compound, space group, system, functional, result
HfZr2N3, P-3m1, "(10-10) surface, 5.6 Å film", GGA-PBE, average nearest-neighbour interatomic distance 2.085 Å; film thickness measured between the outermost atomic centers 4.258 Å; minimum nearest-neighbour distance 2.035 Å
delta-FeSe(101̄0) slab, -, 13.3 Å thick, GGA-PBE, average nearest-neighbour interatomic distance 2.456 Å; film thickness measured between the outermost atomic centers 12.34 Å; minimum nearest-neighbour distance 2.274 Å
1T-TiSSe, P3m1, "sheet, 3 layers", rVV10, average nearest-neighbour interatomic distance 2.486 Å; z_max − z_min of the atomic positions 14.90 Å; average interlayer distance d 5.961 Å
BiSbTe₃, "P2₁/m, monoclinic", "nanosheet, 1-layer slab", PBE+D3(BJ), average nearest-neighbour interatomic distance 3.019 Å; z_max − z_min of the atomic positions 7.498 Å; cell parameter a 4.282 Å; lattice constant b 7.429 Å